hybrid DFT (HSE06) run on monoclinic HfO2 (P21/c), interstitial H next to interstitial H, charge +1, spin 1/2, about C1 symmetry, nucleus: Hf with 7 O at 2.10 to 2.23 Å and 1 H at 2.37 Å, with the most spin (remark: hardly checked against measurements for such a metal; this charge is never the stable one; the orbital term is left out, and may be large; the isotropic part lacks core polarization) finished: principal component of A(¹⁷⁷Hf) with the smallest absolute value = -3.63 MHz, principal component of A(¹⁷⁷Hf) with the second-largest magnitude = -20.9 MHz, ¹⁷⁷Hf principal hyperfine coupling constant (largest in magnitude) = -30.2 MHz